Calculated properties

GFN1-xTB (tight binding) predicts that Al$_{2}$PAs [Cm] (uniaxial strain ε = -0.5% along [100]) has an E(ε) − E(0) of 0.181 meV per atom and a σ (uniaxial, tension positive) of -0.538 GPa. GGA-PBEsol predicts that chalcopyrite MgSiN$_{2}$ (biaxial ε$_{∥}$ = -3.6%, (001) plane) has an E(ε) − E(0) of 15.60 meV per atom and an average of the two in-plane principal stresses (tension taken as positive) of -6.826 GPa. GGA-PBE gives In$_{4}$Sn [C2/m] (biaxial ε$_{∥}$ = -1.5%, (001) plane) (remark: doubtful) an E(ε) − E(0) of 4.012 meV per atom. MACE-MPA-0 (machine-learned potential) gives HfZr$_{3}$O$_{8}$ [Pmm2] (uniaxial strain ε = -0.8% along [010]) an E(ε) − E(0) of 0.381 meV per atom and a σ (uniaxial, tension positive) of -1.319 GPa. SevenNet-0+D3(BJ) (machine-learned potential) predicts that cubic CaF$_{2}$ (biaxial ε$_{∥}$ = -1%, (001) plane) has an E(ε) − E(0) of 1.281 meV per atom and an average of the two in-plane principal stresses (tension taken as positive) of -1.496 GPa. PET-OMat-S (machine-learned potential) gives YSc$_{2}$InN$_{4}$ [I-4m2] (biaxial ε$_{∥}$ = +1.2%, (110) plane) an E(ε) − E(0) of 3.930 meV per atom and an average of the two in-plane principal stresses (tension taken as positive) of 4.163 GPa. MACE-MPA-0 (machine-learned potential) predicts that PtCrO$_{2}$ [C2/m] (+3.6% [001] uniaxial strain, lateral dimensions fixed) (remark: doubtful) has an E(ε) − E(0) of 23.43 meV per atom and a σ (uniaxial, tension positive) of 17.19 GPa. Stillinger-Weber (force field) predicts that wurtzite ZnS (biaxial ε$_{∥}$ = +1%, (0001) plane) has an E(ε) − E(0) of 1.113 meV per atom and an average of the two in-plane principal stresses (tension taken as positive) of 0.902 GPa. r2SCAN meta-GGA predicts that MgZn$_{3}$O$_{4}$ [Cm] (+2.4% equibiaxial strain in (100), other strain components zero) has an E(ε) − E(0) of 13.32 meV per atom and an average of the two in-plane principal stresses (tension taken as positive) of 7.176 GPa. PW91 gives a nanosheet of PtO$_{2}$ (in-plane ε$_{xx}$ = ε$_{yy}$ = -0.8%) an E(ε) − E(0) of 2.084 meV per atom and an avg. in-plane σ$_{2D}$ (tension > 0) of -1.470 N/m. GGA-PBEsol gives a nanosheet of SnSe$_{2}$ (in-plane ε$_{xx}$ = ε$_{yy}$ = +6%) an E(ε) − E(0) of 63.13 meV per atom and an avg. in-plane σ$_{2D}$ (tension > 0) of 3.585 N/m. PET-OMAD-S (machine-learned potential) gives In$_{2}$Al$_{2}$PAs$_{3}$ [Cm] (uniaxial strain ε = -1.6% along [010]) an E(ε) − E(0) of 1.651 meV per atom and a σ (uniaxial, tension positive) of -1.349 GPa. PBE+D3(BJ) gives Ti$_{2}$VS$_{4}$Se$_{2}$ [P3m1] (-3% equibiaxial strain in (0001), other strain components zero) (remark: doubtful) an E(ε) − E(0) of 15.06 meV per atom. CHGNet 0.3.0 (machine-learned potential) predicts that Ga$_{2}$AsSb [Pmm2] (biaxial ε$_{∥}$ = -1%, (001) plane) has an E(ε) − E(0) of 0.446 meV per atom and an average of the two in-plane principal stresses (tension taken as positive) of -0.250 GPa. PET-MAD-S 1.6 (machine-learned potential) gives NaBiS$_{2}$ [I4$_{1}$/amd] (biaxial ε$_{∥}$ = +1%, (001) plane) an E(ε) − E(0) of 2.184 meV per atom and an average of the two in-plane principal stresses (tension taken as positive) of 1.461 GPa. GGA-PBEsol predicts that TaWMo$_{2}$N$_{2}$ [P2$_{1}$/m] (uniaxial strain ε = +3% along [100]) (remark: doubtful) has an E(ε) − E(0) of 12.46 meV per atom. GGA-PBEsol gives Ge$_{3}$Si$_{3}$N$_{8}$ [Pm] (-1.5% equibiaxial strain in (100), other strain components zero) an E(ε) − E(0) of 8.649 meV per atom and an average of the two in-plane principal stresses (tension taken as positive) of -8.044 GPa. rev-vdW-DF2 predicts that Ge$_{2}$SSe [Pmc2$_{1}$] (biaxial ε$_{∥}$ = +3%, (001) plane) has an E(ε) − E(0) of 10.46 meV per atom and an average of the two in-plane principal stresses (tension taken as positive) of 2.410 GPa. GGA-PBEsol gives InAl2BP4 [P3m1] (+1.5% uniaxial strain along [0001]) an E(ε) − E(0) of 2.556 meV per atom and a σ (uniaxial, tension positive) of 2.862 GPa. MACE-MPA-0 (machine-learned potential) gives Sr$_{2}$TiSnO$_{6}$ [I4/m] (biaxial ε$_{∥}$ = -3%, (100) plane) an E(ε) − E(0) of 24.22 meV per atom and an average of the two in-plane principal stresses (tension taken as positive) of -10.53 GPa. MACE-MPA-0 (machine-learned potential) gives InAgTe$_{2}$ [P-42$_{1}$m] (+4.5% equibiaxial strain in (100), other strain components zero) an E(ε) − E(0) of 24.87 meV per atom and an average of the two in-plane principal stresses (tension taken as positive) of 2.585 GPa. GGA-PBE gives a nanosheet of TaRe$_{2}$S$_{5}$Se (uniaxial strain ε$_{yy}$ = +2.4%, y in-plane and ⊥ shortest lattice vector) an E(ε) − E(0) of 4.856 meV per atom and an in-plane uniaxial stress (+ tensile, − compressive) of 2.118 N/m. MACE-MPA-0 (machine-learned potential) gives CoPd [Cmmm] (uniaxial strain ε = +1% along [001]) an E(ε) − E(0) of 0.430 meV per atom and a σ (uniaxial, tension positive) of 1.030 GPa. SevenNet-l3i5 (machine-learned potential) gives MgZnSnO$_{4}$ [Imma] (biaxial ε$_{∥}$ = +0.8%, (001) plane) an E(ε) − E(0) of 0.658 meV per atom and an average of the two in-plane principal stresses (tension taken as positive) of 1.093 GPa.